Simulation summary

With r2SCAN, we obtain for Ba2ThAg2Se5 [C2/m, No. 12] a conduction-band effective mass of 0.54 m_0.
With vdW-DF2, we obtain for W2RuSe4 [P-1, No. 2] a conduction-band effective mass of 0.82 m_0.